With r2SCAN meta-GGA, we obtain for the point defect As$_{\mathrm{S}}$ (next to 2 In, 3 Na and 1 Tl) in Na$_2$TlInS$_4$ (sodium thallium indium sulfide) (P2/m) (1 in 16) a substitution energy of 2.53 eV.

Calculations on C substituting for N (site 2 of 8) in Hf2ZrTi5N8 (R3m) (4.17% C) with HSE06 hybrid DFT yield a density of states within about 0.4 eV of the Fermi level of 0.295 states/eV per atom.

Calculations on Sn substituting for Al (12-fold site) in Co5Al6 (C2/m) (1 in 18) with vdW-DF3-opt2 (remark: doubtful: it includes the strain energy of another functional's geometry) yield a substitution energy of 1.06 eV.

Calculations on the point defect V$_{\mathrm{Al}}^{0}$ (site 5 of 6) in Al$_6$BP$_7$ (R3m) (56-atom cell, from the pure elements) with r2SCAN meta-GGA yield a formation energy of 5.07 eV.

With DFT (PBEsol), we obtain for the point defect As$_{\mathrm{N}}$ in hexagonal Co$_3$N (16.7% As) a density of states within about 0.4 eV of the Fermi level of 1.261 states/eV per atom, a spin polarisation near the Fermi level of -48.36 %, a net spin moment of the cell of 15.63 μB and a largest spin moment on one atom of 0.978 μB.

Calculations on a neutral I-on-V antisite in a sheet of MgVI4 (36-atom cell, from the pure elements) with DFT (PBEsol) yield a formation energy of 2.31 eV.

Calculations on the (11$\bar{2}$0) facet of HfZrO (hafnium zirconium oxide) (P3m1) (8.1 Å film) with r2SCAN meta-GGA yield a surface energy of 2.04 J/m2.

With PET-MAD-S 1.6 (machine-learned potential), we obtain for Ge$_2$Pd$_3$SiTi$_3$ (P$\bar{6}$2m) a volume of 15.2 Å³/atom.

With rVV10, we obtain for Ti2WMoS8 (Imm2) (remark: doubtful: the average over energy may be far from the value at the Fermi level itself, and can even change the other way) a density of states within about 0.4 eV of the Fermi level of 0.315 states/eV per atom.

Calculations on Pd4Ni2Pt3 (Fmm2) with r2SCAN meta-GGA yield a net magnetic moment of 0.49 μB/atom.

Calculations on a neutral Ga vacancy (site 6 of 6) in Ga6As5Sb (P3m1) (36-atom cell) with r2SCAN meta-GGA yield a mean outward shift of the defect site's first shell of neighbours of -0.184 Å and a largest shift of a host atom of 0.217 Å.

With r2SCAN meta-GGA, we obtain for the (110) surface of YIrGe (Pnma) (5.4 Å film) a mean distance to the nearest neighbour of 2.564 Å, a distance between the film's outermost nuclei of 4.430 Å and a shortest distance between two atoms of 2.345 Å.

With DFT (PBEsol), we obtain for the Ti-Zn-Al compound Ti$_3$ZnAl (Cmcm) a density of states within about 0.2 eV of the Fermi level of 0.943 states/eV per atom, a shear modulus (Hill average) of 53.68 GPa, a Young's modulus (Hill average) of 139.8 GPa, a Poisson's ratio (Hill average) of 0.302, a longitudinal speed of sound in a polycrystal of 6.140 km/s and a transverse speed of sound in a polycrystal of 3.269 km/s.

Calculations on the point defect Sb$_{\mathrm{Cr}}$ in CCr$_2$LaSi$_2$ (P4/mmm) (1 in 8) with DFT-LDA yield a density of states within about 0.4 eV of the Fermi level of 0.656 states/eV per atom, a spin polarisation near the Fermi level of 4.35 %, a net spin moment of the cell of 4.102 μB and a largest spin moment on one atom of 0.831 μB.

With HSE06 hybrid DFT, we obtain for Br$_2$Te$_{10}$Ti$_{15}$ (Cm) (close pair) (remark: doubtful: it includes the strain energy of another functional's geometry) an interaction energy of the pair (negative for attraction) of -0.023 eV.

With DFT (PBEsol), we obtain for the Nb-Ni-Pt compound Nb$_4$NiPt (P4mm) a bulk modulus of 206 GPa.

Calculations on the point defect S$_{\mathrm{Te}}^{0}$ (next to 6 Bi) in Bi$_2$Ge$_2$S$_2$Te$_3$ (R3m) (36-atom cell, from the pure elements) with rVV10 yield a formation energy of -0.48 eV.

With r2SCAN meta-GGA, we obtain for the point defect Y$_{\mathrm{Hf}}$ in Sc-Hf-Pt compound ScHf$_2$Pt$_9$ (P4/mmm) (1 in 8) a lattice constant a of 4.004 Å, a lattice constant c of 12.01 Å, a mean distance from the doped site to its 12 nearest neighbours of 2.879 Å and a change in volume per atom of 0.529 %.

Calculations on PbSSe$_2$Sn$_2$ (110) (I4/mmm) (5.9 Å film) with HSE06 hybrid DFT yield a theoretical smallest direct gap of 1.351 eV.

Calculations on the point defect V$_{\mathrm{Nb}}^{0}$ (14-fold site) in Nb-Ni compound Nb$_3$Ni$_2$ (I4/mmm) (25-atom cell) with MVS yield a density of states within about 0.4 eV of the Fermi level of 0.906 states/eV per atom.

With HSE06 hybrid DFT, we obtain for Li substituting for Na in KNaRu2O6 (C2/c) (16.7% Li) (remark: not the ground state) a lattice constant a of 8.059 Å, a lattice constant b of 13.73 Å, a lattice constant c of 6.903 Å, a mean distance from the doped site to its 4 nearest neighbours of 2.136 Å and a change in volume per atom of -1.227 %.

With HSE06 hybrid DFT, we obtain for Te substituting for Si (site 4 of 5) in 15R-SiC (R3m) (1 in 35) a theoretical widest gap near the Fermi level of 1.924 eV and a theoretical gap between filled and empty levels of 0.479 eV. Experimentally, undoped SiC (15R, R3m) has a band gap of 3.0 eV (indirect).

With HLE17, we obtain for Ag$_2$BeSe$_3$SiTe (P1) a mean electron effective mass of 0.21 m_e.

Calculations on S substituting for Cl (site 2 of 2) in Rb4AuICl2 (P2/m) (1 in 8) with DFT (PBEsol) yield a substitution energy of 3.38 eV.

Calculations on a neutral Cu-on-Sn antisite in PdCuSn (I4/mmm) (30-atom cell, from the pure elements) with HSE06 hybrid DFT (remark: doubtful: it includes the strain energy of another functional's geometry) yield a formation energy of 1.24 eV.

Calculations on the (110) facet of La-Zn compound La$_3$Zn$_2$ (I4/mmm) (7.9 Å film) with DFT (PBEsol) yield a surface energy of 0.86 J/m2.

Calculations on C$_3$Hf$_3$N$_2$Nb$_2$ (I4/mmm) with DFT (PBEsol) yield an elastic constant C33 of 591.7 GPa, an elastic constant C44 of 157.5 GPa, a Poisson's ratio (Hill average) of 0.222, a longitudinal speed of sound in a polycrystal of 6.901 km/s, a transverse speed of sound in a polycrystal of 4.124 km/s and an elastic Debye temperature of 603.1 K.

With PET-OMat-S (machine-learned potential), we obtain for the Sc-Pd-Cu-Ga compound Sc$_4$PdCu$_2$Ga (R$\bar{3}$m) a shear modulus (Hill average) of 38.14 GPa, a Young's modulus (Hill average) of 100.3 GPa, an elastic constant C11 of 149.0 GPa, an elastic constant C12 of 68.01 GPa, an elastic constant C13 of 53.76 GPa and an elastic constant C33 of 162.6 GPa.

Calculations on the Ca-La-Zn compound CaLa$_2$Zn$_3$ (P4/mmm) with HISS yield a density of states within about 0.4 eV of the Fermi level of 0.627 states/eV per atom.

With HSE06 hybrid DFT, we obtain for KCuTe (P63/mmc) a theoretical smallest direct gap of 1.598 eV.

With HSE06 hybrid DFT, we obtain for S substituting for Se (3-fold site) in a sheet of As2Se3 (1 in 27) an electron affinity of 4.48 eV.

With vdW-DF-C09, we obtain for the Ti-V-W compound Ti$_2$V$_4$W$_3$ (P$\bar{3}$m1) a density of states within about 0.2 eV of the Fermi level of 1.447 states/eV per atom.